Computed values

## In3GaTeSe3 [Pm], -2.25% biaxial strain in the (001) plane
r2SCAN+D3(BJ) results
distance from Ga to its farthest first-shell neighbor: 2.628 Å
strain component in the direction normal to (001): 1.620 %

## InAlO3 [R3c]
DFT (PBE) results
calculated direct gap Eg,dir: 2.480 eV

## L10 iron palladium [P4/mmm]
DFT (PBE) results
volume per atom: 13.9 Å³ per atom

## K3TaO8 [I-42m], ε_biax = -0.75% in the (001) plane
r2SCAN+D3(BJ)-ATM results
volume per atom: 14.6 Å³ per atom

## ordered WSe0.5Te1.5 [P3m1], at p = 3 GPa
PBE+D3(BJ) results
lowest Γ-point phonon frequency excluding acoustic modes (imaginary reported as negative): 35.22 cm^-1

## ZrNbSi2 [Pmc21]
revTPSS results
remark: doubtful: it includes the strain energy of another functional's geometry
heat of formation: -0.86 eV/atom

## ordered Cd0.5Hg0.5I2 [C2/m]
DFT (LDA) results
electron band mass: 0.35 m_0

## RhIrO4 [Cmmm]
PET-MAD-S 1.6 (machine-learned potential) results
volume per atom: 10.5 Å³ per atom

## copper monoiodide (CuI), 2D form
GLLB-SC results
calculated E_gap: 4.20 eV

## germanium(II) selenide (GeSe), 2D form, lattice fixed to that of SnSe
HSE06@PBE results
calculated direct gap Eg,dir: 1.980 eV

## ordered CdS0.25Se0.5Te0.25 [Pm]
PET-MAD-S 1.6 (machine-learned potential) results
volume per atom: 29.4 Å³ per atom

## In4PBi3 [Amm2]
MACE-MPA-0 (machine-learned potential) results
heat of formation: 0.05 eV/atom

## Ge2C3 [R3m], at 6 GPa
rVV10 results
DOS near EF (about ±0.2 eV): 0.157 states/eV per atom

## LaPrCl6 [P-6], ε_biax = +2.4% in the (0001) plane
DFT (PBEsol) results
volume per atom: 25.9 Å³ per atom

## InAg3O2 [Cmme], at 4 GPa
DFT (r2SCAN) results
distance from Ag to its farthest first-shell neighbor: 2.107 Å
volume strain εV: -9.910 %

## rhombohedral LaGaO3 [R-3c]
SevenNet-0 (machine-learned potential) results
remark: without LO-TO splitting
highest-frequency Γ mode without LO–TO splitting: 653 cm^-1